DFT results

| formula | system | functional | normal stress σ$_n$ (ε = 0%) [GPa] | normal stress σ$_n$ (ε = 3%) [GPa] | normal stress σ$_n$ (ε = 6%) [GPa] | normal stress σ$_n$ (ε = 9%) [GPa] | normal stress σ$_n$ (ε = 12%) [GPa] | normal stress σ$_n$ (ε = 15%) [GPa] |
|---|---|---|---|---|---|---|---|---|
| perfect crystal of fcc Cu | T = 0 K, pulled ⊥ (22-1), fixed transverse lattice, no shear, minimal cell (no slip possible), σ > 0 in tension | r2SCAN meta-GGA | 0.1 | 6.7 | 12.1 | 16.3 | 19.3 | 21.3 |